DFT results

## Ge(100)-(2×1), with one H on each dimer atom, reaction Mo(CO)6 → Mo(CO)5* + CO, 1.28 nm² cell
HSE06-D3(BJ)//r²SCAN+rVV10 results
remark: r2SCAN+rVV10 missed its lab check on barriers
surface reaction barrier starting from the adsorbed state: 1.32 eV
ΔETS (vs. separated reactants): 0.73 eV

## β-Si3N4(0001) with 6.0 OH and 6.0 NH per nm², carrying the product of O-H* + RuCpEt(CO)2 → O-Ru(C5H5)(CO)2* + C2H6, reaction Ru(C5H5)(CO)2* + H2 → RuH(C5H5)(CO)2* + H* (with that H on an atom that held the fragment), 1.50 nm² cell
rev-vdW-DF2//r²SCAN+rVV10 results
remark: not checked against measurements; the slab has a lower form
surface reaction barrier starting from the adsorbed state: 1.42 eV
ΔETS (vs. separated reactants): 1.34 eV

## bare Pt(111), reaction Hf(MeCp)2Me(OMe) → Hf(MeCp)2(OMe)* + Me* (Hf(MeCp)2Me(OMe) = methoxo(methyl)bis(methylcyclopentadienyl)hafnium), 1.07 nm² cell
rev-vdW-DF2//r²SCAN+rVV10 results
remark: r2SCAN+rVV10 missed its lab check on barriers; a higher saddle may lie on the way; an approximate top, which may be no true saddle; its electronic state is in doubt; the saddle may be that of another motion
surface reaction barrier starting from the adsorbed state: 0.32 eV
ΔETS (vs. separated reactants): -1.41 eV

## clean (110) facet of Mo, reaction CH3O3S* + H2 → MeSO3H + H* at a full inhibitor layer of methanesulfonic acid (bound by MeSO3H → CH3SO3* + ½ H2; 5.9 per nm²), surface cell area 1.54 nm²
rev-vdW-DF2//r²SCAN+rVV10 results
remark: r2SCAN+rVV10 missed its lab check on layers' densities and losses; a higher saddle may lie on the way; an unconfirmed saddle
surface reaction barrier starting from the adsorbed state: 1.11 eV
ΔETS (vs. separated reactants): 0.87 eV
largest local barrier along the path, from an on-path minimum: 1.29 eV

## bare C54-TiSi2(001), reaction HfCl4 → HfCl3* + Cl* at a full inhibitor layer of pyridine (bound by pyridine → C5H4N* + H*; 3.8 per nm²), less one molecule per cell,, 1.57 nm² cell
r²SCAN+rVV10 results
remark: not checked against measurements; a higher saddle may lie on the way; the slab has a lower form
surface reaction barrier starting from the adsorbed state: 1.67 eV

## Si(100)-(2×1) with H-Si-Si-H surface dimers (one H per dimer atom), reaction Si-H* + Ru(acac)2(CO)2 → Si-Ru(acac)(CO)2* + Hacac (Ru(acac)2(CO)2 = bis(acetylacetonato)dicarbonylruthenium), surface cell area 2.36 nm²
rev-vdW-DF2//r²SCAN+rVV10 results
remark: r2SCAN+rVV10 missed its lab check on barriers; the saddle may be that of another motion
surface reaction barrier starting from the adsorbed state: 1.48 eV
ΔETS (vs. separated reactants): 0.94 eV

## bare Cu(111), reaction Al(iBu)3 → AlC8H18* + C4H8* + H* (in which further bonds part too; Al(iBu)3 = triisobutylaluminium), 1.48 nm² cell
optB88-vdW//r²SCAN+rVV10 results
remark: r2SCAN+rVV10 missed its lab check on barriers; a lower path may exist
surface reaction barrier starting from the adsorbed state: 0.95 eV
ΔETS (vs. separated reactants): -0.61 eV

## Ru(0001) surface covered by disordered RuO2 with 3.8 OH/nm² (Ru native-oxide model), reaction hexyne → C6H10* (in which its C bonds to the surface's O; hexyne = 3-hexyne), surface cell area 1.57 nm²
RPBE//r²SCAN+rVV10 results
remark: r2SCAN+rVV10 missed its lab check on barriers; its electronic state is in doubt; one patch of a glass that a learned potential made
surface reaction barrier starting from the adsorbed state: 0.13 eV
ΔETS (vs. separated reactants): 0.82 eV

## CpCo(CO)2-exposed amorphous Al2O3 (7.2 OH·nm⁻²) carrying O-Co(CO)2* from reaction with O-H*, with CpH released, reaction Co(CO)2* + H2 → CoH(CO)2* + H* (with that H on an atom that held the fragment), surface cell area 1.11 nm²
optB88-vdW//r²SCAN+rVV10 results
remark: not checked against measurements; one patch of a glass that a learned potential made; the slab has a lower form
surface reaction barrier starting from the adsorbed state: 0.91 eV
ΔETS (vs. separated reactants): 0.80 eV
ΔE, separated reactants → adsorbed products: 0.36 eV

## AlN(0001), with NH2 on three in four of the top Al atoms and NH3 on the rest, carrying the product of N-H* + Ru(EtCp)(NC4H4) → N-Ru(EtCp)* + pyrrole, reaction Ru(EtCp)* + H2 → RuH(EtCp)* + H* (with that H on an atom that held the fragment), surface cell area 1.00 nm²
r²SCAN+rVV10 results
remark: not checked against measurements; the polar slab has an unscreened field; the precursor's own reaction is doubtful
surface reaction barrier starting from the adsorbed state: 0.86 eV
ΔETS (vs. separated reactants): 0.78 eV
ΔE, separated reactants → adsorbed products: -0.18 eV

## clean (0001) facet of Ru, reaction Hf(OtBu)4 → Hf(OtBu)3* + OtBu* (Hf(OtBu)4 = tetrakis(tert-butoxo)hafnium) at a full inhibitor layer of (dimethylamino)trimethylsilane (bound by SiMe3(NMe2) → SiC5H14N* + ½ H2; 1.9 per nm²), surface cell area 1.57 nm²
rev-vdW-DF2//r²SCAN+rVV10 results
remark: not checked against measurements; from a constrained structure, not a true saddle; the inhibitors move aside, over an unknown barrier
surface reaction barrier starting from the adsorbed state: 3.39 eV

## bare TiN(100), reaction MoO2(acac)2 → C10H13MoO6* + H* (by C-H scission, on the surface's metal atoms; MoO2(acac)2 = bis(acetylacetonato)dioxomolybdenum) at a full inhibitor layer of butanethiol (bound by BuSH → C4H9S* + ½ H2; 5.6 per nm²), 1.78 nm² cell
optB88-vdW//r²SCAN+rVV10 results
remark: not checked against measurements; from a constrained structure, not a true saddle; its electronic state is in doubt; the reference layer relaxed to a lower form
surface reaction barrier starting from the adsorbed state: 4.29 eV

## amorphous Ta2O5 at an OH density of 4.7 per nm² with adsorbed Ru(chd)(CO)2*, formed by loss of CO from Ru(chd)(CO)3, reaction Ru(chd)(CO)2* + H2 → RuH(CO)2(chd·H)* (and then RuC8H10O2 leaves to the gas), surface cell area 1.27 nm²
r²SCAN+rVV10 results
remark: not checked against measurements; a higher saddle may lie on the way; a lower path may exist; one patch of a glass that a learned potential made; the precursor's own reaction is doubtful; the saddle may be that of another motion; the slab has a lower form
surface reaction barrier starting from the adsorbed state: 0.81 eV
ΔETS (vs. separated reactants): 0.71 eV

## aminated m-HfO2(001) with 3.8 bridging NH2/nm² and 3.8 bridging OH/nm², reaction Hf(NMe2)4 → HfC8H24N4(H)* (in which the surface's O-H bond parts, with what it took from the surface in brackets; Hf(NMe2)4 = tetrakis(dimethylamido)hafnium), surface cell area 1.06 nm²
ωB97M-V//r²SCAN+rVV10 results
remark: r2SCAN+rVV10 missed its lab check on barriers; crowded by its periodic images; the slab has a lower form
surface reaction barrier starting from the adsorbed state: 0.42 eV
ΔETS (vs. separated reactants): -1.44 eV

## methylated amorphous SiO2 (a model of SiOCH), with 2.8 Si-CH3 and 1.4 OH per nm², carrying the product of O-H* + Mo(cht)(CO)3 → O-Mo(CO)3(cht·H)*, reaction Mo(CO)3(cht·H)* + H2 → MoH(CO)3* + cht·H2, 1.45 nm² cell
rev-vdW-DF2//r²SCAN+rVV10 results
remark: not checked against measurements; a higher saddle may lie on the way; one patch of a glass that a learned potential made; the precursor's own reaction is doubtful; the slab may have a lower form
surface reaction barrier starting from the adsorbed state: 1.03 eV
ΔETS (vs. separated reactants): 0.96 eV

## bare β-Mo2N(001), reaction MoCl5 → MoCl4* + Cl*, surface cell area 1.44 nm²
r²SCAN+rVV10 results
remark: this method missed its lab check on barriers; r2SCAN+rVV10's magnetism here may be an artefact; the slab has a lower form
surface reaction barrier starting from the adsorbed state: 0.31 eV
ΔETS (vs. separated reactants): -6.94 eV

## bare cubic-phase TaN(100) with a distortion, reaction C2H3O2* + H2 → AcOH + H* at a full inhibitor layer of acetic acid (bound by AcOH → C2H3O2* + ½ H2; 5.2 per nm²), surface cell area 1.54 nm²
rev-vdW-DF2//r²SCAN+rVV10 results
remark: r2SCAN+rVV10 missed its lab check on layers' densities and losses; a structure isn't fully relaxed; the ideal slab's distortion is peculiar to this cell; the top comes before the co-reactant splits
surface reaction barrier starting from the adsorbed state: 1.20 eV
ΔETS (vs. separated reactants): 1.15 eV

## wurtzite CoO(0001) with 5.7 bridging OH per nm² (a model of native cobalt oxide), reaction Si(nPr)(OMe)3 → Si(nPr)(OMe)2* + OMe* (Si(nPr)(OMe)3 = trimethoxy(propyl)silane), surface cell area 1.40 nm²
rev-vdW-DF2//r²SCAN+rVV10 results
remark: r2SCAN+rVV10 missed its lab check on barriers; a higher saddle may lie on the way; a lower path may exist; includes a rearrangement of the surface; this method nearly closes the oxide's gap
surface reaction barrier starting from the adsorbed state: 0.67 eV

## Cu2O(100) with 5.6 bridging OH per nm² (a model of copper's native oxide), carrying the product of O-H* + MoF6 → O-MoF5* + HF, reaction MoF5* + H2 → MoHF4* + HF, 1.43 nm² cell
r²SCAN+rVV10 results
remark: not checked against measurements; a lower path may exist; a spin crossing wasn't calculated; the precursor's own reaction is doubtful; the saddle covers only part of the step
surface reaction barrier starting from the adsorbed state: 1.14 eV
ΔETS (vs. separated reactants): 1.08 eV

## H-terminated 4H-SiC(0001) (one H per surface Si atom), reaction Si-H* + MoCl5 → Si-MoCl4* + HCl, surface cell area 0.98 nm²
optB88-vdW//r²SCAN+rVV10 results
remark: r2SCAN+rVV10 missed its lab check on barriers; from a constrained structure, not a true saddle; on the hexagonally stacked one of this polytype's two terraces
surface reaction barrier starting from the adsorbed state: 2.07 eV
ΔETS (vs. separated reactants): 1.58 eV

## Si0.5Ge0.5(100) carrying OH on the Si and H on the Ge of each dimer, alternately on either side of the row, reaction O-H* + MoF6 → O-MoF5* + HF, surface cell area 1.22 nm²
optB88-vdW//r²SCAN+rVV10 results
remark: r2SCAN+rVV10 missed its lab check on barriers; an electron probably moves on adsorption; one random arrangement of the alloy
surface reaction barrier starting from the adsorbed state: 0.63 eV

## hydroxylated monoclinic ZrO2(-111), with 4.5 bridging OH per nm², carrying the product of O-H* + MoCp2H2 → O-MoH2(C5H5)* + CpH, reaction MoH2(C5H5)* + H2 → MoH3* + CpH, surface cell area 1.33 nm²
r²SCAN+rVV10 results
remark: not checked against measurements; the saddle covers only part of the step
surface reaction barrier starting from the adsorbed state: 0.52 eV
ΔETS (vs. separated reactants): 0.36 eV
largest local barrier along the path, from an on-path minimum: 0.66 eV

## TiC (100), bare, reaction HfCp(NMe2)3 → Hf(NMe2)3* + C5H5* (HfCp(NMe2)3 = (cyclopentadienyl)tris(dimethylamido)hafnium), surface cell area 1.21 nm²
rev-vdW-DF2//r²SCAN+rVV10 results
remark: r2SCAN+rVV10 missed its lab check on barriers; a higher saddle may lie on the way; a structure isn't fully relaxed; the saddle covers only part of the step
surface reaction barrier starting from the adsorbed state: 1.07 eV
ΔETS (vs. separated reactants): -0.29 eV

## (0001)-oriented wurtzite ZnO with a hydroxyl-terminated surface carrying 5.6 bridged OH groups/nm², reaction Ru(dmbd)(CO)3 → Ru(dmbd)(CO)2* + CO (Ru(dmbd)(CO)3 = tricarbonyl(2,3-dimethylbutadiene)ruthenium), surface cell area 1.08 nm²
HSE06-D3(BJ)//r²SCAN+rVV10 results
remark: r2SCAN+rVV10 missed its lab check on barriers; a lower, reacted state exists; the polar slab has an unscreened field
surface reaction barrier starting from the adsorbed state: 1.54 eV

## amorphous Si2N2O surface terminated with 1.7 NH2, 3.4 OH and 3.4 NH groups per nm², reaction O-H* + RuCp2 → O-Ru(C5H5)* + CpH (RuCp2 = bis(cyclopentadienyl)ruthenium), surface cell area 1.18 nm²
rev-vdW-DF2//r²SCAN+rVV10 results
remark: r2SCAN+rVV10 missed its lab check on barriers; its edge-sharing tetrahedra may be unusually reactive; one patch of a glass that a learned potential made; the slab has a lower form
surface reaction barrier starting from the adsorbed state: 2.13 eV
ΔETS (vs. separated reactants): 1.45 eV

## OH-terminated amorphous InGaZnO4 (6.9 OH nm⁻²), reaction Hf(MeCp)2Me(OMe) → Hf(MeCp)2(OMe)* + Me* (with one of the surface's OH pulled off it and onto the Hf in the product's settled form, so that the unit has no bond to the surface; Hf(MeCp)2Me(OMe) = methoxo(methyl)bis(methylcyclopentadienyl)hafnium), surface cell area 1.16 nm²
HSE06-D3(BJ)//r²SCAN+rVV10 results
remark: r2SCAN+rVV10 missed its lab check on barriers; one patch of a glass that a learned potential made; the slab has a lower form
surface reaction barrier starting from the adsorbed state: 0.64 eV
ΔETS (vs. separated reactants): -1.02 eV

## amorphous WO3 with 4.1 OH per nm² (a model of tungsten's native oxide), carrying the product of O-H* + Ru(C6H6)(chd) → O-Ru(C6H6)(chd·H)*, reaction Ru(C6H6)(chd·H)* + H2 → Ru(chd·H)(H2)* + C6H6 (with the co-reactant's H-H bond parted), surface cell area 1.46 nm²
r²SCAN+rVV10 results
remark: not checked against measurements; a higher saddle may lie on the way; a lower path may exist; an unconfirmed saddle; one patch of a glass that a learned potential made
surface reaction barrier starting from the adsorbed state: 0.47 eV
ΔETS (vs. separated reactants): 0.39 eV

## a-TiO2:OH (4.1 per nm²) with O-Ru(dmpd)* from the O-H* + Ru(dmpd)2 → O-Ru(dmpd)* + Hdmpd step, reaction Ru(dmpd)* + H2 → RuH* + Hdmpd, surface cell area 1.46 nm²
optB88-vdW//r²SCAN+rVV10 results
remark: not checked against measurements; one patch of a glass that a learned potential made; the precursor's own reaction is doubtful
surface reaction barrier starting from the adsorbed state: 0.33 eV
ΔETS (vs. separated reactants): -0.05 eV
ΔE, separated reactants → adsorbed products: -0.31 eV
reaction energy to the fully separated products, referenced to the separated reactants: 3.01 eV
byproduct desorption energy, E_des: 3.32 eV

## clean (0001) facet of Co, reaction HfCp2Cl2 → Hf(C5H5)2Cl* + Cl* (HfCp2Cl2 = dichlorobis(cyclopentadienyl)hafnium), surface cell area 0.84 nm²
r²SCAN+rVV10 results
remark: this method missed its lab check on barriers; a higher saddle may lie on the way; crowded by its periodic images; the adsorbed molecule has a nearly broken bond
surface reaction barrier starting from the adsorbed state: 0.12 eV

## amorphous MoO3 with 4.1 OH per nm² (a model of molybdenum's native oxide), carrying the product of Ru(chd)(CO)3 → Ru(chd)(CO)2* + CO, reaction Ru(chd)(CO)2* + H2 → RuH(chd)(CO)2* + H* (with that H on an atom that held the fragment), surface cell area 1.46 nm²
r²SCAN+rVV10 results
remark: not checked against measurements; a spin crossing wasn't calculated; one patch of a glass that a learned potential made; the precursor's own reaction is doubtful
surface reaction barrier starting from the adsorbed state: 0.53 eV
ΔETS (vs. separated reactants): 0.47 eV

## rutile SnO2(110) with 4.7 nm⁻² terminal OH and 4.7 nm⁻² bridging OH, reaction Ru(tmm)(CO)3 → Ru(tmm)(CO)2* + CO (Ru(tmm)(CO)3 = tricarbonyl(trimethylenemethane)ruthenium), surface cell area 1.29 nm²
optB88-vdW//r²SCAN+rVV10 results
remark: r2SCAN+rVV10 missed its lab check on barriers; sensitive to the slab's thickness
surface reaction barrier starting from the adsorbed state: 1.52 eV
ΔETS (vs. separated reactants): 0.89 eV

## NiAl (110), bare, reaction MoOCl4 → MoOCl3* + Cl*, surface cell area 0.92 nm²
optB88-vdW//r²SCAN+rVV10 results
remark: r2SCAN+rVV10 missed its lab check on barriers
surface reaction barrier starting from the adsorbed state: 0.07 eV
ΔETS (vs. separated reactants): -2.87 eV